Calculated properties

Within mBEEF, LuCu2Ni2In (P-4m2) (remark: doubtful: it includes the strain energy of another functional's geometry) is found to have a formation energy of -0.36 eV/atom. Within BEEF-vdW, Cr1 Cu3 (Pm3̄m) (remark: not the ground state) is found to have a volume of 13.4 Å³/atom. Cr1 S3 Si1 (R3̄) was studied in rev-vdW-DF2 (remark: not the ground state), where its largest spin moment on one atom equals 2.866 μB. Within mBEEF, B1 Pt2 (Pnnm) (at 4 GPa) is found to have a density of states within about 0.2 eV of the Fermi level of 0.244 states/eV per atom. Li1 Se2 V1 (R3m) (-0.75% biaxial strain in the (0001) plane) was studied in M11-L, where its electron effective mass equals 0.95 m_e. Al1 B4 Ga1 (Immm) was studied in PBEsol, where its volume equals 8.9 Å³/atom. Ag1 Ni2 S4 V1 (P4̄2m) was studied in r2SCAN, where its lattice constant a equals 5.333 Å, its lattice constant c equals 5.802 Å, its density equals 4.070 g/cm³ and its mean distance to the nearest neighbour equals 2.253 Å. CrCo7 (P4/mmm) was studied in r2SCAN (remark: doubtful), where its volume equals 11.2 Å³/atom. Within HSEsol+SOC, Al2 Tl1 Zr1 (P4/mmm) is found to have an elastic constant C33 of 158.6 GPa, an elastic constant C44 of 42.16 GPa and a Poisson's ratio (Hill average) of 0.354. ZnGa₂O₄ spinel (+0.8% uniaxial strain along [001]) was studied in vdW-DF3-opt1 (remark: doubtful), where its hole mass (harmonic mean over directions) equals 1.637 m_e. Within PBEsol, C1 V2 Zr1 (Cmcm) is found to have a density of states within about 0.2 eV of the Fermi level of 0.742 states/eV per atom. Bi2 O1 Sr4 (I4/mmm) was studied in HSE06, where its calculated band gap equals 1.46 eV. Al4 Fe1 Sc2 Sn2 (I4/mmm) was studied in revTPSS, where its volume equals 18.6 Å³/atom. Cr3 Ru1 V2 (R3̄m) was studied in r2SCAN, where its density equals 7.720 g/cm³, its mean distance to the nearest neighbour equals 2.493 Å, its lattice constant a equals 4.674 Å, its lattice constant c equals 12.24 Å and its mean distance from the V site to its 16 nearest neighbours equals 2.836 Å. Within r2SCAN+D4, Ag2S3 (R-3m) (at 5 GPa) is found to have a calculated band gap of 0.00 eV. Within SCAN, Au1 In4 Pd7 (P6̄m2) is found to have a formation energy of -0.48 eV/atom.